## amorphous Al58Hf31Ti11 oxide
r²SCAN with HSE06's shift results
remark: a learned potential made the glass
calculated Tauc gap: 4.28 eV
refractive index at 633 nm: 1.911

## amorphous Ga$_{0.11}$Ge$_{0.18}$S$_{0.71}$
a learned potential results
density: 2.546 g/cm³
number density: 35.24 atoms/nm³
mean coordination: 2.623

## amorphous Ge$_{0.33}$Te$_{0.2}$Se$_{0.47}$
r²SCAN with HSE06's shift results
remark: a learned potential made the glass
refractive index at 1550 nm: 2.860

## amorphous Ta$_{0.76}$Nb$_{0.24}$O$_{2.5}$
r2SCAN results
remark: a learned potential made the glass
static dielectric constant: 21.2

## non-crystalline ZnO–Ga2O3–In2O3–SnO2 (77.5 mol% ZnO, 11.6 mol% Ga2O3, 4 mol% In2O3, 6.9 mol% SnO2)
r²SCAN+rVV10 results
remark: a learned potential made the glass
density: 5.679 g/cm³
Young's modulus: 101 GPa
mean coordination of the cations: 4.47
mean bond length: 1.989 Å
formation energy: -1.68 eV/atom

## amorphous B58Ge18Si18Zn6 oxide
r²SCAN+rVV10 results
remark: a learned potential made the glass
density: 2.450 g/cm³
Young's modulus: 33.2 GPa
mean coordination of the cations: 3.42
mean bond length: 1.541 Å
formation energy: -2.39 eV/atom

## amorphous Si$_{0.18}$Sb$_{0.26}$Te$_{0.42}$Se$_{0.14}$
r²SCAN with HSE06's shift results
remark: a learned potential made the glass; this method failed a lab check: Tauc gap, between like materials
calculated Tauc gap: 1.04 eV

## amorphous In$_{0.16}$Ge$_{0.32}$Se$_{0.52}$
r²SCAN+rVV10 results
remark: a learned potential made the glass
density: 5.065 g/cm³
Young's modulus: 29.3 GPa
mean coordination: 3.19
mean bond length: 2.580 Å
formation energy: -0.278 eV/atom